DFT results

NaLi2Zr3Se4S2 in Fddd, (120) surface / r²SCAN / surface energy: 0.48 J m⁻²
SrBe4ZrO7 in P63mc, (11-20) surface / r²SCAN / surface energy: 1.53 J m⁻²
orthorhombic B4MoY in Pbam, orthorhombic, (041)-oriented surface / r²SCAN+rVV10 / surface energy: 2.76 J m⁻²
rhombohedral Co4Ge3Sn3Te6 in R-3, rhombohedral, (10-11)-oriented surface, no spin / r²SCAN / surface energy: 0.69 J m⁻²
monoclinic F5Hg2K in P2_1/c, monoclinic, (101)-oriented surface / r²SCAN / surface energy: 0.37 J m⁻²
monoclinic Cs2NaNiPd2RhTe6 in C2/m, monoclinic, (001)-oriented surface, no spin / r²SCAN+rVV10 (remark: may be polar) / surface energy: 0.40 J m⁻²
SrPb2Ge2O7 in R-3c, (0001) surface / r²SCAN / surface energy: 0.59 J m⁻²
rhombohedral AlSbTeZn in R3m, rhombohedral, (11-20)-oriented surface / r²SCAN+rVV10 / surface energy: 0.60 J m⁻²
cubic Cd3Li in Pm-3m, cubic, (211)-oriented surface / LDA / surface energy: 0.79 J m⁻²
tetragonal ordered PtHg0.5Cd0.5 in I4/mmm, tetragonal, (111)-oriented surface / r²SCAN / surface energy: 1.12 J m⁻²
hexagonal Mo2P (dimolybdenum phosphide) in P-62m, hexagonal, (30-32)-oriented surface / r²SCAN / surface energy: 1.49 J m⁻²
cubic V2W in Fd-3m, cubic, (111)-oriented surface / r²SCAN / surface energy: 3.48 J m⁻²